Calculated properties

Crystal	System	Method	Remark	Result
α-quartz SiO$_2$(0001) + 3.5 HCl nm⁻² (added to the bare, siloxane-closed surface)	recoil ejection of H from the surface, H recoil perpendicular to and away from the surface, outermost site, 1 H–O surface bond, cell area 1.44 nm², 0 K	PBEsol on r²SCAN geometries	not checked against measurements	neutral H removal energy at frozen geometry 5.72 eV
2×1 reconstructed Si$_{0.5}$Ge$_{0.5}$(100) surface, each dimer atom bearing one H, with O added at a density of 13.1 per square nanometre	recoil ejection of SiO from the surface, whole SiO group kicked away from the surface along its normal, ligands shared with neighbours included, 3 Si-O and 1 O-Si surface bonds, Si 4.83 Å below the topmost atom, 1.22 nm² slab cell at 0 K	r2SCAN	not checked against measurements	unrelaxed removal energy of neutral SiO (all atoms fixed) 15.78 eV
bare Ru(10-10)	recoil ejection of Ru from the surface, kick 25° from the outward normal at a random open azimuth to the Ru atom, which has 8 Ru-Ru bonds to the surface and is outermost, 0.92 nm² cell at 0 K	r2SCAN	this method missed its lab check on differences between elements' cohesive energies; r2SCAN probably overstates the slab's magnetism	neutral Ru removal energy at frozen geometry 7.68 eV
Si(100)-(2×1), with one OH and one H on each dimer, and every OH on the same side of the row	recoil ejection of H from the surface, kick along the outward normal to the H atom, which has 1 H-Si bond to the surface and lies 0.64 Å below the highest atom, 1.18 nm² cell at 0 K	PBEsol on r²SCAN geometries	the same calculation in r2SCAN missed its lab check on differences between elements' cohesive energies	neutral H removal energy at frozen geometry 3.49 eV
rearranged amorphous InGaZnO$_4$ with OH	recoil ejection of In from the surface, 1.16 nm² slab at 0 K, In launched along the outward normal from 2.19 Å below the top atom, 6 bonds to substrate O	RPBE on r²SCAN geometries	not checked against measurements; a learned potential made the glass	neutral In removal energy at frozen geometry 10.17 eV
fluorinated monoclinic HfO2(-111), with 18.3 F per nm², then modified (O replaced by 2 F: 2.3 per nm²)	recoil ejection of HfF from the surface, outward-normal kick to the whole HfF group, 4 Hf-F and 1 Hf-O bonds to the surface, Hf 2.01 Å below the highest atom, 1.31 nm² cell, 0 K	HSE06 on r²SCAN geometries	not checked against measurements	unrelaxed removal energy of neutral HfF (all atoms fixed) 21.14 eV
initially bare MgO(100), then modified (O replaced by 2 Cl: 0.7 per nm²)	recoil ejection of MgCl from the surface, kick along the outward normal to the group MgCl as a whole with ligands that it shared with its neighbours, which has 4 Mg-O and 3 Cl-Mg bonds to the surface and whose Mg lies 2.45 Å below the highest atom, 1.41 nm² cell at 0 K	HSE06 on r²SCAN geometries	not checked against measurements	unrelaxed removal energy of neutral MgCl (all atoms fixed) 10.64 eV
initially clean Mo(110) surface with F at a coverage of 10.7 × 10¹⁴ cm⁻²	recoil ejection of F from the surface, PKA: outermost F with 2 F–Mo bonds to the surface, direction: outward normal, cell: 0.84 nm², temperature: 0 K	RPBE on r²SCAN geometries	the same calculation in r2SCAN missed its lab check on differences between elements' cohesive energies	neutral F removal energy at frozen geometry 4.72 eV
GaAs(100)-(2×2), ending in As-S pairs	recoil ejection of As from the surface, kick along the outward normal to the As atom, which has 2 As-Ga and 1 As-S bonds to the surface and is outermost, 1.28 nm² cell at 0 K	RPBE on r²SCAN geometries	not checked against measurements	neutral As removal energy at frozen geometry 4.43 eV
1L MoS$_2$ + 8.6 Cl nm⁻²	recoil ejection of MoCl5 from the surface, whole MoCl$_5$ group kicked along the outward surface normal, 1 Mo–S bond to the surface, group's Mo atom 1.66 Å below the topmost atom, 1.40 nm² cell, 0 K	HSE06 on r²SCAN geometries	not checked against measurements	unrelaxed removal energy of neutral MoCl$_5$ (all atoms fixed) 1.40 eV
hydroxylated β-Ga2O3(010), with 5.8 terminal OH and 5.8 bridging OH per nm²	recoil ejection of H from the surface, kick along the outward normal to the H atom, which has 1 H-O bond to the surface and is outermost, 1.37 nm² cell at 0 K	RPBE on r²SCAN geometries	not checked against measurements	neutral H removal energy at frozen geometry 5.22 eV
initially clean Cu(111) surface with F at a coverage of 9.1 × 10¹⁴ cm⁻²	recoil ejection of Cu from the surface, out-of-plane outward kick to Cu, surface bonds 9 Cu-Cu and 2 Cu-F, 1.33 Å below the highest atom, 0.66 nm² cell, T 0 K	r2SCAN	this method missed its lab check on differences between elements' cohesive energies	neutral Cu removal energy at frozen geometry 4.62 eV